Computed values

GGA-PBE gives the (11-20) surface of Sc3AlN4 in R-3m (7.8 Å film) an EA of 3.10 eV.
DFT-LDA predicts that a 2D form of ordered Sb2Se1.5Te1.5 in Pm (2 layers) (remark: doubtful) has an EA of 4.30 eV.
Experiment gives Ta2O5 (phase not stated) an electron affinity of 3.3 eV. GGA-PBE predicts that the (010) surface plane of Ta2O5 in Cmmm (19.4 Å film) has an EA of 4.46 eV.
GGA-PBE gives a 2D form of ordered W0.5Mo0.5Se2 in Pmma (2 layers) an EA of 3.87 eV.
vdW-DF gives a sheet of InTe in R3m (2 layers) an EA of 4.45 eV.
rev-vdW-DF2 gives a 2D form of NbMo2ReS8 in Pm (2 layers) (remark: doubtful) an EA of 4.53 eV.
revPBE gives the (100) surface of SrCu2O3 in Cmmm (8.0 Å film) an EA of 4.01 eV.
GGA-PBE gives the (11-20) surface plane of hexagonal ZnTiO3 (5.1 Å film) an EA of 4.05 eV.
HSE predicts that the (110) surface plane of zinc-blende CdO (14.6 Å film) has an EA of 5.19 eV.
HSE predicts that the (100) surface plane of ordered AlAs0.4Sb0.6 in I-4m2 (4.2 Å film) has an EA of 3.56 eV.
HSE06@PBE predicts that the (100) surface of SrI2 in Pnma (18.9 Å film) has an EA of 2.14 eV.
vdW-DF gives the (11-20) surface plane of ordered GaP0.5Sb0.5 in R3m (4.1 Å film) an EA of 3.59 eV.
HSE predicts that a 2D form of Hf2TiSnS8 in P2/m (1 layer) has an EA of 5.54 eV.
In the lab, ZnSe (F-43m) shows an electron affinity of 3.9 eV. HSE06@PBE predicts that the (10-10) surface plane of hexagonal ZnSe (10.4 Å film) has an EA of 3.58 eV.
DFT-LDA predicts that a 2D form of ordered PtS0.5Se1.5 in P2/m (1 layer) has an EA of 4.73 eV.
In the lab, ZnTe (zincblende, F-43m) shows an electron affinity of 3.53 eV. HSE06@PBE gives the (110) surface plane of zinc-blende ZnTe (6.5 Å film) an EA of 3.35 eV.
GGA-PBEsol gives the (11-20) surface of InGaAl2P4 in P3m1 (9.8 Å film) an EA of 4.00 eV.
GGA-PBEsol predicts that the (100) surface plane of ScAlO3 in C2/m (12.5 Å film) has an EA of 2.41 eV.
HSE06@PBE predicts that the (11-20) surface of Cd5S4Se in R3m (6.3 Å film) has an EA of 3.98 eV.
r2SCAN+D4 predicts that the (11-20) surface plane of ordered Hg0.5Mg0.5Se0.5Te0.5 in R3m (6.7 Å film) has an EA of 3.90 eV.
GGA-PBE predicts that the (110) surface plane of Zn2SO in P4/mmm (4.7 Å film) has an EA of 4.34 eV.
Measurements on GaAs (F-43m) find an electron affinity of 4.07 eV (300 K). DFT-LDA predicts that the (10-10) surface plane of wurtzite GaAs (10.4 Å film) has an EA of 4.07 eV.
As measured, GeTe (R3m) has an electron affinity of 4.2 eV (2e+20 carriers per cm³, from Al-Al2O3-GeTe junction, tunnelling). r²SCAN predicts that the (100) surface plane of cubic GeTe in Fm-3m (12.0 Å film) (remark: doubtful: the cells may differ in a second way, such as a distortion that only some of them made, so their differences needn't come from the stated change) has an EA of 3.82 eV.
GGA-PBE predicts that a 2D form of LaBiI6 has an EA of 3.69 eV.